an O vacancy near the interface of amorphous La2O3 on amorphous SiO2, 6.0 Å into the amorphous SiO2 from interface 1, at a site bonded to 2 Si / r2SCAN (remark: one site in one model; a metastable level in HSE06; the same calculation in HSE06 missed its lab check) / trap energy E$_T$ − E$_V$ for the -1/-2 transition, with respect to the a-La$_2$O$_3$ valence band 3.63 eV